AlH2(N(CH3)2) adsorbed on Al/Cu-terminated θ-CuAl2(101) | rev-vdW-DF2 | max. Al-H bond length (adsorbate): 1.73 angstrom